DFT results

In in place of Ge or Si at the interface of C49-TiSi2(010) on Si0.5Ge0.5(001), 0.81×10¹⁴ per cm²; DFT (r2SCAN) (remark: a nearly equal site gives another shift; an idealized interface; this method failed its lab check); segregation energy (from the interior of Si0.5Ge0.5): -0.96 eV; segregation energy (from the interior of C49-TiSi2): -1.34 eV
InxGa1−xP (x = 0.5)/GaP1−xSbx (x = 0.125) heterojunction on a (001) GaP0.9375Sb0.0625 substrate; HSE06+SOC; electron barrier from the first layer into the second: 0.003 eV; hole barrier from the first layer into the second: -0.239 eV; calculated first layer's gap: 1.978 eV; calculated second layer's gap: 1.742 eV